Within ωB97X-D3(BJ), gaseous BiBr2⁺ (singlet, cation of: bismuth dibromide) is found to have a Bi-Br distance (center to ligand) of 2.463 Å and a Br-Bi-Br angle of 99 degrees.